rhombohedral K2BiSbO6 in R3, #146 (-4.5% biaxial strain in the (10-10) plane) was studied in PBE, where its ΔE vs. the undeformed cell equals 23.18 meV per atom and its half-trace of the in-plane stress tensor (compression negative) equals -4.856 GPa.
tetragonal Nb2WMo2 in I4/mmm, #139 (-4.5% uniaxial strain along [100]) was studied in PET-OMat-S (machine-learned potential), where its ΔE vs. the undeformed cell equals 34.40 meV per atom and its uniaxial tensile stress (negative in compression) equals -15.00 GPa.
Within WC, orthorhombic iron diselenide (+2% biaxial strain in the (010) plane) is found to have a ΔE vs. the undeformed cell of 12.49 meV per atom and a half-trace of the in-plane stress tensor (compression negative) of 5.865 GPa.
Mn2OS in P21/m (-2.4% biaxial strain in the (100) plane) was studied in PBEsol (remark: doubtful), where its ΔE vs. the undeformed cell equals 9.183 meV per atom.
Within r2SCAN, trigonal InGaAs2 in P3m1, #156 (-0.8% biaxial strain in the (0001) plane) is found to have a ΔE vs. the undeformed cell of 1.444 meV per atom and a half-trace of the in-plane stress tensor (compression negative) of -1.149 GPa.
Within rigid-ion Morse (force field), cubic barium titanate in Pm-3m, #221 (+2% biaxial strain in the (001) plane, other dimensions held) is found to have a ΔE vs. the undeformed cell of 10.68 meV per atom and a half-trace of the in-plane stress tensor (compression negative) of 6.321 GPa.
monoclinic Cd4Hg4S7Se in Pm, #6 (+1% biaxial strain in the (001) plane) was studied in Stillinger-Weber (force field), where its ΔE vs. the undeformed cell equals 1.802 meV per atom and its half-trace of the in-plane stress tensor (compression negative) equals 1.123 GPa.
Within SevenNet-l3i5 (machine-learned potential), cubic Ta3NbC4 in Pm-3m, #221 (+0.8% biaxial strain in the (001) plane) is found to have a ΔE vs. the undeformed cell of 3.218 meV per atom and a half-trace of the in-plane stress tensor (compression negative) of 5.625 GPa.